Computed values

Crystal & Space group & Theory & Resistivity at 300 K of a square wire 8 nm wide in r2SCAN [μΩ cm] \\
\hline
CaAg$_2$Ge$_2$ & I4/mmm & r2SCAN meta-GGA & 21.7 \\
PtSc$_2$N$_2$ & I4/mmm & r2SCAN meta-GGA & 19.1 \\
ZrPtAl & P$\bar{6}$2m & r2SCAN meta-GGA & 38.5 \\
Ti$_3$B$_4$C & R$\bar{3}$m & r2SCAN meta-GGA & 33.9 \\
LiPd$_2$CuH & P4/mmm & r2SCAN meta-GGA & 26.8 \\
Ca$_2$CdIn & Fm$\bar{3}$m & r2SCAN meta-GGA & 29.5 \\
ZrSiAs & P4/nmm & r2SCAN meta-GGA & 31.1 \\
AlB2-type yttrium diboride & - & r2SCAN meta-GGA & 27.4 \\
Sc2Mg3Cd3 & R3m & r2SCAN meta-GGA & 33.2 \\
BaPtAs & P63/mmc & r2SCAN meta-GGA & 60.7 \\
YCuAl3 & I4mm & r2SCAN meta-GGA & 34.7 \\
LiSr$_2$Pd$_2$ & Immm & r2SCAN meta-GGA & 17.0 \\
ThRu$_2$Si$_2$ & I4/mmm & r2SCAN meta-GGA & 19.2 \\
rock-salt HfN & Fm-3m & r2SCAN meta-GGA & 21.9 \\
SrPt$_2$Zn$_2$ & I4/mmm & r2SCAN meta-GGA & 31.8 \\
LiPdCu$_4$ & Cmmm & r2SCAN meta-GGA & 11.7 \\
KBa$_4$Zn$_2$Al$_3$Sb & P$\bar{6}$m2 & r2SCAN meta-GGA & 50.3 \\
Ni$_5$Be$_3$H & P4/mmm & r2SCAN meta-GGA & 18.5 \\
BaPd$_2$As$_2$ & P4/mmm & r2SCAN meta-GGA & 36.8 \\
Zr2N & P42/mnm & r2SCAN meta-GGA & 22.3 \\
Sc$_2$TcAg$_2$ & I4/mmm & r2SCAN meta-GGA & 15.4 \\
Mg$_4$AgAu$_2$Bi & P4/mmm & r2SCAN meta-GGA & 18.3 \\
LiNi$_2$Ge$_2$ & P$\bar{3}$m1 & r2SCAN meta-GGA & 20.0 \\
TcRuAl$_2$ & P4/nmm & r2SCAN meta-GGA & 36.1 \\